compound, symmetry, case, method, remark, result, experiment
TlSbO3, "R-3, No. 148", "neutral Tl vacancy, simulation box of 30 atoms", r2SCAN, -, computed maximum gap around the Fermi energy 3.093 eV; computed HOMO-LUMO gap 0.000 eV, -
InAl2NP2, "I-4m2, No. 119", "substitutional Se on the N site, sublattice concentration 1/5", r2SCAN, -, computed maximum gap around the Fermi energy 0.820 eV; computed HOMO-LUMO gap 0.000 eV, -
LiAlTe2, I-42d, "Co substituting for Al, 1 in 10", HSE06, doubtful, computed maximum gap around the Fermi energy 1.192 eV, -
TlSe-type InGaTe2, I4/mcm, "Ca substituting for In, 1 in 8", HSE06, -, computed maximum gap around the Fermi energy 0.478 eV; computed HOMO-LUMO gap 0.000 eV, -
Ga3N2P, "R3, No. 146", "substitutional Mn on the Ga site (next to 3 N and 1 P), sublattice concentration 1/24", GW (G0W0@HSE06), doubtful, computed maximum gap around the Fermi energy 1.001 eV; computed HOMO-LUMO gap 1.001 eV, -
AcAuAsH, "P3m1, No. 156", -, rSCAN, -, computed maximum gap around the Fermi energy 0.215 eV; computed HOMO-LUMO gap 0.215 eV, -
Ga3AlP4, "I212121, No. 24", "substitutional N on the P site (next to 1 Al and 3 Ga), sublattice concentration 1/16", DD-PBE0, -, computed maximum gap around the Fermi energy 1.563 eV; computed HOMO-LUMO gap 1.563 eV, -
Sr2CdAs2, "Cmc21, No. 36", "neutral Sr vacancy (5-fold site), simulation box of 30 atoms", AM05, -, computed maximum gap around the Fermi energy 0.624 eV; computed HOMO-LUMO gap 0.000 eV, -
KNaSn2Cl6, "R3, No. 146", "neutral K vacancy, simulation box of 40 atoms", HSE06, -, computed maximum gap around the Fermi energy 2.464 eV; computed HOMO-LUMO gap 0.000 eV, -
SiS2, P21/c, "Bi substituting for S (site 2 of 2), 1 in 24", r2SCAN+D4, -, computed maximum gap around the Fermi energy 1.120 eV; computed HOMO-LUMO gap 1.120 eV, -
TiVO4, "Pca21, No. 29", "substitutional Al on the vanadium site, sublattice concentration 1/8", HSE06, "doubtful: the cells may differ in a second way, such as a distortion that only some of them made, so their differences needn't come from the stated change", computed maximum gap around the Fermi energy 2.405 eV; computed HOMO-LUMO gap 2.405 eV, -
SrCaMnO4, I4mm, "neutral Ca-on-Mn antisite, 28-atom cell", r2SCAN, -, computed maximum gap around the Fermi energy 0.838 eV; computed HOMO-LUMO gap 0.086 eV, -
M-carbon (C), -, -, PBEsol0, -, computed maximum gap around the Fermi energy 5.413 eV; computed HOMO-LUMO gap 5.413 eV, "C (diamond, Fd-3m): band gap = 5.48 eV (CVD)"
Sc4N2Se3, "C2/m, No. 12", "substitutional As on the N site, sublattice concentration 1/6", HSE06, -, computed maximum gap around the Fermi energy 1.645 eV; computed HOMO-LUMO gap 1.645 eV, -
Cs2ZnP2Se6, P-1, "Ga substituting for Zn, 1 in 4", r2SCAN, "doubtful: the cells may be in different spin or electronic states, so their differences needn't come from the stated change", computed maximum gap around the Fermi energy 1.419 eV; computed HOMO-LUMO gap 0.000 eV, -
Na3MoO3F3, "R3, No. 146", -, DSH, -, computed maximum gap around the Fermi energy 8.512 eV; computed HOMO-LUMO gap 8.512 eV, -
CdZnIn4O8, "R3m, No. 160", -, DSH, -, computed maximum gap around the Fermi energy 3.119 eV; computed HOMO-LUMO gap 3.119 eV, -
AgCuAsO4, I-4, "neutral Li interstitial, 28-atom cell", PBEsol, -, computed maximum gap around the Fermi energy 0.457 eV, -
NbGaF6, "P312, No. 149", "neutral Ga self-interstitial, simulation box of 24 atoms", HISS, -, computed maximum gap around the Fermi energy 2.495 eV; computed HOMO-LUMO gap 0.278 eV; total spin magnetic moment of the cell 1 μ_B, -
langasite-type Ba3Ga3Si2NbO14, -, "substitutional H on the O site (site 1 of 3), 3.57% H doping", PBEsol, -, computed maximum gap around the Fermi energy 3.626 eV; computed HOMO-LUMO gap 0.000 eV, -
Pb5SnS5Te, "Cm, No. 8", -, r2SCAN, -, computed maximum gap around the Fermi energy 1.210 eV; computed HOMO-LUMO gap 1.210 eV, -
Ga2AlPSb2, "Cm, No. 8", -, HLE16, -, computed maximum gap around the Fermi energy 0.853 eV; computed HOMO-LUMO gap 0.853 eV, -
ZrGeO4, I41/a, -, r2SCANh, -, computed maximum gap around the Fermi energy 5.492 eV; computed HOMO-LUMO gap 5.492 eV, -
rhombohedral barium metatitanate, "R3m, No. 160", "substitutional Mg on the Ba site, sublattice concentration 1/9", HISS+SOC, -, computed maximum gap around the Fermi energy 4.771 eV; computed HOMO-LUMO gap 4.771 eV, "undoped BaTiO3 (tetragonal, P4mm): band gap = 3.3 eV"